Calculated properties

| Crystal | Space group | System | Theory | Remark | Electron effective mass [electron masses] |
|---|---|---|---|---|---|
| Sc3O4At | P4/mmm | - | PBEsol | - | 0.72 |
| In3YLa2Te6 | C2/m | - | HSE12s | doubtful | 0.53 |
| ScNaTe2 | R-3m | - | r2SCAN | - | 0.63 |
| Ag3K2CsC6 | C2/m | - | r2SCAN+rVV10 | doubtful | 0.74 |
| C10H14N4O3 | P-1 | - | HSE06+D3(BJ) | - | 1.51 |
| α-Bi2O3 | P21/c | +1% uniaxial strain along [100] | r2SCAN | - | 0.94 |
| Cd2Mg2RbKCs2Sb4 | Fmm2 | -1.2% uniaxial strain along [100] | LAK | - | 0.18 |
| SrCu2SiS4 | P-42c | at 6 GPa | GLLB-SC | - | 0.31 |
| zincblende beryllium telluride | - | +1.6% biaxial strain in the (111) plane | r2SCAN | - | 0.37 |
| YGaN2 | P-3m1 | - | LDA | doubtful: the gap is so narrow that the bands may be inverted | 0.23 |
| Na2ZnF4 | I4/mmm | - | GLLB-SC | - | 0.64 |
| CuLuO3 | Pbcm | - | r2SCAN | - | 2.86 |
| C2Cl4N3P | Cmcm | -1% uniaxial strain along [001] | rVV10 | doubtful | 3.37 |
| MgAu2SiS2Se2 | C2 | - | LDA | - | 0.52 |
| C8H26Al2N4 | P-1 | at 6 GPa | r2SCAN+D3(BJ) | - | 1.37 |
| Sn2RbCsO3 | R-3m | +3.6% shear strain between [1-100] and [0001] | PBEsol | doubtful: the result may have an error that comes from the set-up or the analysis | 0.28 |